DFT results

DFT-r2SCAN run on Pt2In3 (P-3m1, trigonal) finished: calculated band gap = 0.00 eV
DFT-HSE06 run on Cd2OS (C222, orthorhombic) finished: calculated band gap = 1.23 eV
DFT-HSE06 run on LuAgCu4S4 (P2/c) finished: calculated band gap = 2.00 eV
r²SCAN+rVV10 run on RbKMg2P2 (P4/nmm, tetragonal) finished: calculated band gap = 2.22 eV
DFT-HSE06 run on Bi2ThO4F2 (I4/mmm, tetragonal) finished: calculated band gap = 3.74 eV
DFT-HSE06 run on LaBO3 (R-3c) finished: calculated band gap = 6.31 eV
DFT-HSE06 run on ZnIn2SnN4 (Pm, monoclinic) finished: calculated band gap = 0.21 eV
DFT-HSE06 run on RbMgP (P4/nmm, tetragonal) finished: calculated band gap = 2.29 eV
DFT-PBE run on Fe4HgBi12 (Im-3) finished: calculated band gap = 0.00 eV
DFT-r2SCAN run on potassium osmate (I4/mmm, tetragonal) finished: calculated band gap = 0.00 eV
DFT-HSE06 run on Y2ZnS4 thiospinel finished: calculated band gap = 1.67 eV
DFT-HSE06 run on CsBe4As3 (P4/mmm, tetragonal) finished: calculated band gap = 1.08 eV
DFT-r2SCAN run on LuNiIn (P-62m, hexagonal) finished: calculated band gap = 0.00 eV
r²SCAN+U run on Mn4CrO8 (Cm, monoclinic) finished: calculated band gap = 0.97 eV
DFT-HSE06 run on Ag2IBr (P3m1) finished: calculated band gap = 2.25 eV
DFT-HSE06 run on Ba2RhNbO6 (P4/mmm, tetragonal) finished: calculated band gap = 1.37 eV